Computed values

a single Rh adatom at a B step (with a triangular microfacet) of Ag(111) / transition-state theory on r2SCAN+rVV10 (remark: this method missed its lab check on barriers; the adatom is metastable, as it's lower once it enters or rearranges the surface; only a scale, as the barrier is under 3 kT) / rate per path of hopping on the terrace (25 °C): 5.8e+11 s⁻¹ / rate per path of hopping on the terrace (100 °C): 7.5e+11 s⁻¹ / rate per path of hopping on the terrace (250 °C): 1e+12 s⁻¹ / rate per path of hopping on the terrace (400 °C): 1.2e+12 s⁻¹
a single Sb adatom at a close-packed step of Ir(100) / transition-state theory on RPBE with r2SCAN+rVV10's prefactor (remark: the same calculation in r2SCAN+rVV10 missed its lab check on barriers) / rate per path of hopping on the terrace (25 °C): 0.00010 s⁻¹ / rate per path of hopping on the terrace (100 °C): 0.20 s⁻¹ / rate per path of hopping on the terrace (250 °C): 1100 s⁻¹ / rate per path of hopping on the terrace (400 °C): 140000 s⁻¹